Simulation summary

A surface Zr atom (bonded to 6 O, and to I of the adsorbate; 1.2 Å below the adsorbate-free surface's top heavy atom; one of 2 alike) beside intact adsorbed SiH2I2 on bare monoclinic ZrO2(-111) (coverage 0.75 per nm²) was studied in HSE06 ΔSCF on r²SCAN+rVV10 geometries (remark: its lab check passed, but had no case like this; partly dissociated, with a bond stretched by over 18%; at best metastable, as a reacted form is lower; less sure for a transition metal in a compound), where its Zr 3d5/2 core-level shift with respect to the substrate line equals 0.10 eV.